DFT results

Formula & Space group & Case & Functional & Remark & Isotropic ⁶⁹Ga hyperfine coupling a [MHz] & Axial ⁶⁹Ga hyperfine coupling b (A∥ = a + 2b) [MHz] \\
\hline
wurtzite GaN & P63mc & Hg on Ga's site, charge 0, spin 1/2, about Cs symmetry, nucleus: Ga with 4 N at 1.94 to 1.95 Å, 3.51 Å from the atom with the most spin & HSE06 hybrid DFT & the isotropic part lacks core polarization & -11.4 & 0.37 \\
monoclinic Ga$_{2}$O$_{3}$ & - & Be$_\text{Ga}$-v$_\text{Ga}$ complex, charge -1, spin 1/2, on the Ga site with 4 O at a mean 1.84 Å and the Ga site with 6 O at a mean 2.00 Å, about C1 symmetry, nucleus: Ga with 5 O at 1.87 to 1.99 Å, part of the defect, 3.3 Å from the atom with the most spin & r2SCAN on HSE06 geometries & this charge is never the stable one; the ground state is unsure; the isotropic part lacks core polarization; in a test radical the isotropic part was over 25% off the all-electron value & -4.80 & 0.26 \\